DFT results

formula & symmetry & case & measured & functional & result \\
\hline
Sc6MgCdC2 & Fm-3m, cubic & (001)-plane biaxial strain: -1.5% & - & PBEsol & calculated density 3.877 g/cm³; mean NN distance 2.435 Å; smallest first-neighbour distance of carbon 2.236 Å; d_max from C to its first coordination shell 2.306 Å; strain component in the direction normal to (001) 1.573 % \\
wurtzite AlAs & - & - & AlAs (cubic, F-43m): density = 3.76 g/cm³ (300 K) & PBEsol & calculated density 3.692 g/cm³; mean NN distance 2.458 Å; length of lattice vector a 4.009 Å; unit cell dimension c 6.587 Å; ⟨dNN⟩ (Al site, 4-fold coordination) 2.460 Å \\